{"compound": "graphene (free-standing) with a divacancy whose 4 rim atoms are N instead of C, plus one Cl atom", "method": "transition-state theory on RPBE-D3(0) on r2SCAN+rVV10 geometries", "remark": "not checked against measurements; a lower site may be missing; the atom probably desorbs more easily than it passes; rough, by a factor of ten or more; no tunnelling", "log₁₀(k/s⁻¹) for through-sheet barrier crossing from the landing site at 25 °C": -42.0, "log₁₀(k/s⁻¹) for through-sheet barrier crossing from the landing site at 400 °C": -12.3}
{"compound": "one O atom on a free-standing graphene sheet bearing a Stone–Wales defect", "method": "transition-state theory on rev-vdW-DF2 on r2SCAN+rVV10 geometries", "remark": "not checked against measurements; bonds of the sheet break open; only between two bound sites, not for getting free; rough, by a factor of ten or more; no tunnelling", "log₁₀(k/s⁻¹) for through-sheet barrier crossing from the landing site at 25 °C": -25.5, "log₁₀(k/s⁻¹) for through-sheet barrier crossing from the landing site at 400 °C": -4.0}